With r²SCAN, we obtain for monoclinic tungsten trioxide (P2_1/c, #14) (at 300 K) a κ_ph of 7.1 W/m·K, an isotopically pure lattice thermal conductivity of 7.1 W/m·K, a lattice thermal conductivity κ_L for 100 nm grains of 5.9 W/m·K, a thermal diffusivity of the lattice of 3.1 mm²/s, a volumetric heat capacity at constant volume of 2.25 MJ/(m³ K) and an anharmonic phonon linewidth as a percentage of phonon frequency (weighted by heat capacity) of 1.8.
Calculations on NaGaSi2O6 (C2/c) (at 300 K) with r²SCAN yield a phonon frequency at 50% of cumulative κ_lat (grain size 100 nm) of 107 cm^-1 and a phonon frequency at 90% of cumulative κ_lat (grain size 100 nm) of 344 cm^-1.
With r2SCAN+rVV10, we obtain for MgMn3Te4 (P-4m2, #115) a mean vibrational wavenumber of the Mg sublattice of 230 cm^-1, a mean vibrational wavenumber of the Mn sublattice of 155 cm^-1 and a mean vibrational wavenumber of the Te sublattice of 98 cm^-1.
With r²SCAN, we obtain for TmAsS (Pnma, #62) a one-dimensional r.m.s. amplitude of vibration of thulium atoms at 298 K of 0.073 Å, a one-dimensional r.m.s. amplitude of vibration of arsenic atoms at 298 K of 0.077 Å and a one-dimensional r.m.s. amplitude of vibration of sulfur atoms at 298 K of 0.073 Å.